Calculated properties

| Crystal | Symmetry | System | Functional | Density of states N(E) averaged over approximately EF ± 0.4 eV [states/eV per atom] |
|---|---|---|---|---|
| Hf3TiCN3 | R3m | B substituting for N (site 1 of 3), 8.33% B | PBE | 0.293 |